Calculated properties

1. CuAl3 in Pm-3m: DFT (LDA) volume 14.4 Å³ per atom
2. Cu5Cl3Br2 in Immm, No. 71: PET-OMat-S (machine-learned potential) volume 17.8 Å³ per atom
3. BaHoFe4O7 in P2_1, No. 4: PBE+U volume 14.3 Å³ per atom
4. Ga3P2As in I-4m2, No. 119: DFT (LDA) volume 20.4 Å³ per atom